Computed values

Au in Fm-3m, #225, unsupported (100) film with a thickness of 1.86 nm, made, 9-layer slab at 300 K, current in the [011] direction; RPBE on rescaled r2SCAN geometries (remark: not checked against measurements); width-normalised ballistic conductance for a chemical potential shift of -0.2 eV 20.3 G₀/nm; width-normalised ballistic conductance for a chemical potential shift of -0.1 eV 20.4 G₀/nm; width-normalised ballistic conductance for a chemical potential shift of +0.1 eV 20.5 G₀/nm; width-normalised ballistic conductance for a chemical potential shift of +0.2 eV 20.9 G₀/nm
gas-phase reaction MgCpPh → MgCp + Ph; r2SCAN-D4//PBE0-D3(BJ) (remark: not checked against measurements); bond dissociation enthalpy (BDE) at 298 K 277.9 kJ/mol
bare Cu(111), reaction C4H10N* + H2O → BuNH2 + OH* at a full inhibitor layer of butylamine (bound by BuNH2 → C4H10N* + ½ H2; 6.1 per nm²), 1.48 nm² cell, gas at 10 Pa; transition-state theory on r2SCAN+rVV10 (remark: this method missed its lab check on layers' densities and losses; an unconfirmed saddle; with estimated vibrations); log10 of net reaction events per site per second at 150 °C, disregarding competing reactions -1.1; log10 of net reaction events per site per second at 250 °C, disregarding competing reactions -0.3; log10 of net reaction events per site per second at 350 °C, disregarding competing reactions 0.3; log10 of net reaction events per site per second at 450 °C, disregarding competing reactions 0.8
α-cristobalite SiO₂(101) slab with single (Q3) silanols at a coverage of 4.9 nm⁻², C atom (in C4H11O2Si; bonded to 2 H, C and Si) of the adsorbed product of the step O-Si(nPr)(OMe)2* + H2O → O-Si(nPr)(OH)(OMe)* + MeOH (earlier: Si(nPr)(OMe)3 binds at O-H and loses OMe as MeOH), adsorbate coverage of 0.61 per nm²; r2SCAN ΔSCF on r2SCAN+rVV10 geometries (remark: not checked against measurements; the product may have lower forms); core-level C 1s binding-energy shift (relative to C bonded to 2 H, C and Si in gaseous Si(nPr)(OMe)3) 0.22 eV; initial-state part of the C 1s shift (relative to C bonded to 2 H, C and Si in gaseous Si(nPr)(OMe)3) 0.74 eV; final-state (screening) part of the C 1s shift (relative to C bonded to 2 H, C and Si in gaseous Si(nPr)(OMe)3) -0.52 eV
adsorbed HfCl₄ on amorphous Al₂O₃ at an OH coverage of 7.2 groups per nm², molecularly adsorbed at 0.90 per nm²; r2SCAN+rVV10 (remark: one small patch, and a learned potential made the glass; the surface is metastable, as it has a lower form; a bond of the surface opens); surface preparation energy (distortion to the adsorption geometry) 1.91 eV; adsorbate deformation energy 2.86 eV; interaction energy of adsorbate and substrate frozen in their adsorbed geometries -7.40 eV; nonlocal dispersion contribution to the adsorption energy -0.57 eV; ΔE_ZPE on adsorption 0.03 eV; maximum harmonic frequency of the adsorbate 346 cm^-1
initially clean Si(100)-p(2×2) with buckled dimers after adsorption of 6.8 HCl molecules per nm², 1.18 nm² surface cell; rev-vdW-DF2//r2SCAN+rVV10 (remark: a rebuilt layer, which a real surface needn't reach; r2SCAN+rVV10 missed its lab check on level shifts); vacuum potential energy step change from the unmodified surface, relative to the deep-slab potential 0.44 eV
OH-terminated amorphous InGaZnO₄ (6.9 OH nm⁻²), surface O atom (bonded to H and Ga, and to Si of the adsorbate; 1.1 Å below the adsorbate-free surface's top heavy atom) beside intact adsorbed SiH(NMe2)3, adsorbate coverage of 0.86 per nm²; r2SCAN+rVV10 (remark: one small patch, and a learned potential made the glass; the surface is metastable, as it has a lower form; at best metastable, as a reacted form is lower); d_O-H 0.97 Å; d_O-Ga 1.97 Å; d(O–Si_ads) 1.92 Å
an isolated pair of neutral Sc and Pt atoms, lowest electronic state found, classical scattering by the repulsive part of the potential, Sc striking Pt at rest, by laboratory energy; scalar-relativistic r2SCAN (remark: not checked against measurements); nuclear stopping cross section at 123 eV 154 eV Å²; nuclear stopping cross section at 369 eV 302 eV Å²; nuclear stopping cross section at 1230 eV 574 eV Å²; nuclear stopping cross section at 3691 eV 920 eV Å²
Si₃N₄ in P6₃/m, #176, beta-Si₃N₄ structure type, under isotropic tensile stress; DFT (r2SCAN); hydrostatic tensile stress at a mean linear strain of 0.8% 5.82 GPa; hydrostatic tensile stress at a mean linear strain of 2% 13.5 GPa; hydrostatic tensile stress at a mean linear strain of 4% 23.9 GPa; hydrostatic tensile stress at a mean linear strain of 6% 31.6 GPa; hydrostatic tensile stress at a mean linear strain of 8% 37.2 GPa; hydrostatic tensile stress at a mean linear strain of 10% 41.1 GPa
In-Ga-Zn oxide (amorphous, 4:2:3 metal atomic ratio), O atom (bonded to 1 In, 1 Ga and 1 Zn at 1.95 to 2.07 Å), sample 6, generated by quenching, no defect introduced; LAK on r2SCAN geometries (remark: such values missed their lab check; a learned potential made the glass); ¹⁷O quadrupole coupling constant (C_Q) 3.19 MHz
In-Ga-Zn oxide (amorphous, 2:1:1 metal atomic ratio), O atom (bonded to 4 In; 3.45 Å from the defect) at interstitial H (charge -1; as H on metal; nearest metals Ga at 1.5 Å, In at 2.3 Å, In at 2.9 Å, In at 3.1 Å and In at 3.3 Å); HSE06 on r2SCAN geometries (remark: such values missed their lab check; a learned potential made the glass; usually not the lowest form at this charge; includes a lasting rearrangement of the glass); ¹⁷O quadrupole coupling constant (C_Q) 1.61 MHz
clean W(110), bis(cyclopentadienyl)dimethylhafnium adsorbed on a full inhibitor layer of butanal (bound by butanal → C4H7O* + ½ H2; 4.0 per nm²), 1.48 nm² supercell; r2SCAN+rVV10; shortest hafnium–hydrogen distance, from the molecule to an inhibitor 3.18 Å; elevation of the precursor's Hf above the highest non-hydrogen atom of the undisturbed layer 3.3 Å; Bader net charge of the adsorbate 0.01 e
bare amorphous HfO2, reaction MoO2Cl2 → MoO2Cl* + Cl* at a full inhibitor layer of (dimethylamino)trimethylsilane (bound by SiMe3(NMe2) → SiC3H9* + C2H6N*; 0.8 per nm²), 1.19 nm² cell; r2SCAN+rVV10 (remark: not checked against measurements; one patch of a glass that a learned potential made); reaction energy from the separated reactants to the adsorbed products -1.58 eV
gas-phase ion-pair formation e⁻ + AlCl2(NEtMe) → AlCl2⁻ + NEtMe⁺ (rearranged) + e⁻; CCSD(T)//ωB97X-D3(BJ) (remark: not checked against measurements); thermodynamic energy threshold E_thr at 0 K 6.93 eV
cyclo[C(CH₂CH₃)(O)CHCHCHCH]* + O* → cyclo[C(CH₂CH₃)(O)CCHCHCH]* + OH* on Ru(10-15); r2SCAN+rVV10//rev-vdW-DF2 (remark: not checked against measurements); reaction energy at infinite separation of the adsorbed species 0.25 eV
V_O at the 180° domain wall parallel to (010) in the polar orthorhombic Pca2₁ phase of Hf₀.₅Zr₀.₅O₂, with the tetragonal pattern kept and the polar layers in register, cations ordered in planes that alternate along c, at +1% biaxial strain across the polar axis, charge 0, defect at (0.25, 0.75, 0.25) of the non-polar parent's cell, 3-fold O site, one defect per 53 Å² of wall; PBEsol on r2SCAN+rVV10 geometries (remark: not checked against measurements); defect-to-DW binding energy (positive means attraction) 0.068 eV; magnitude of the energy change of the defect from one domain to the other 0.014 eV
the gas-phase dissociation InH3(PH3) → InH3 + PH3; ωB97M-V//ωB97X-D3(BJ) (remark: not checked against measurements); BDE(0 K) 0.36 eV
acac-covered CoSi₂(110) with Co/Si termination, 1.21 nm² cell, acac: acetylacetonate; rev-vdW-DF2 (remark: not checked against measurements; the surface itself rearranges); average formation energy per adsorbate at a coverage of 4.1 nm⁻², relative to gas-phase CH₄, H₂O and H₂ 4.70 eV
aqueous conversion of [Cr(HO2)(OH)(H2O)4]⁺ (octahedral, quartet, ligand bound by 1 O, protonated at O) to [Cr(O2)(H2O)4]⁺ (octahedral, quartet, ligand bound by 2 O), balanced by liquid water; ligand, in any protonation state: peroxide; PBE0-D3(BJ)/SMD//B3LYP-D4 with no outer waters (remark: not checked against measurements); standard Gibbs free energy change at 25 °C 3.5 kJ/mol
Ni3Sn-type Mg₀.₇₅Cd₀.₂₅, after r2SCAN structural relaxation; r2SCAN + SOC + Boltzmann transport with a constant mean free path (remark: the same calculation in r2SCAN missed its lab check); apparent carrier conc. n_Hall at 295 K (from magnitude of avg. RH) 3.03 ×10²² cm⁻³; μ_Hall/ℓ (T = 295 K, MFP ℓ in nm) 1.43 cm²/Vs
In-Ga-Zn oxide (amorphous, 1:2:1 metal atomic ratio), O atom (neighbours Ga at 1.81 Å (which has 4 O), Zn at 1.95 Å (4 O), In at 2.28 Å (4 O); 3.19 Å from the defect) at an O vacancy (charge 0; the missing O was bonded to 1 In and 2 Ga; nearest metals Ga at 1.4 Å, In at 1.7 Å, Ga at 2.9 Å, Zn at 3.3 Å and Ga at 3.4 Å); r2SCAN with half a core hole (remark: such values missed their lab check; a learned potential made the glass); change in oxygen K-edge X-ray absorption onset energy from that of the same atom without the defect -0.47 eV; shift of the intensity-weighted mean energy of the O K-edge absorption vs. the same atom with the defect absent -0.07 eV
an O vacancy near the interface of amorphous HfO2 on amorphous InGa3Zn2O8, 2.6 Å into the amorphous InGa3Zn2O8 from interface 2, total charge +2, reaction: H in the O vacancy + H on a nearby anion → the vacancy + H2; HISS + transition-state theory with a kT/h prefactor (remark: one path at one site in one model; the reactants have a lower arrangement; not checked against measurements); log10 of the forward rate constant (s⁻¹) from the ZPE-corrected barrier at 125 °C 6.8; log10 of the forward rate constant (s⁻¹) from the ZPE-corrected barrier at 400 °C 9.6
S at the Σ3 (112)[1-10] symmetric tilt grain boundary in fcc Ir, one solute atom per 0.72 nm²; DFT (PBEsol) (remark: the same calculation in r2SCAN missed its lab check); segregation energy at the preferred site with respect to the substitutional position in bulk Ir (negative = exothermic) -1.12 eV
elementary step Al(C₂H₅)₂* + Ta(CH₃)₃Cl₂* → Al(C₂H₅)₂Cl* + Ta(CH₃)₃Cl* on Al-terminated Al₃Ta(110); harmonic transition-state theory on r2SCAN+rVV10//rev-vdW-DF2 (remark: the same calculation in rev-vdW-DF2 missed its lab check on barriers; an adsorbed state has a lower form, perhaps behind a barrier; a lower minimum lies just before the saddle); log10 of the forward rate constant in s⁻¹ at 200 °C, per site at unit coverages 13.0; log10 of the forward rate constant in s⁻¹ at 300 °C, per site at unit coverages 13.1; log10 of the forward rate constant in s⁻¹ at 400 °C, per site at unit coverages 13.1